DFT results

| formula | symmetry | case | theory | remark | result |
|---|---|---|---|---|---|
| LiNaTeO4 | I-4, no. 82 | +2.4% strain applied along the [110] axis | DFT-r2SCAN | - | E_strained − E_unstrained 0.618 meV/atom; uniaxial stress (tension positive) 0.529 GPa |
| Cd4S3Te | P-4m2, no. 115 | - | PET-OMat-S (machine-learned potential) | without LO-TO splitting | top zone-centre optical mode 261 1/cm |
| KRbSeS | P3m1, no. 156 | - | DFT-HSE06 | - | ρ_calc 2.758 g cm⁻³; average distance from each atom to its closest neighbor 2.812 angstrom; a 5.212 angstrom; lattice parameter c 6.028 angstrom; Rb-site bond length averaged over the 6 nearest neighbours 3.548 angstrom |
| Hf3S4Te2 | P-3m1, no. 164 | - | LDA (VWN) | - | density of states N(E) averaged over approximately EF ± 0.2 eV 0.268 states/eV per atom |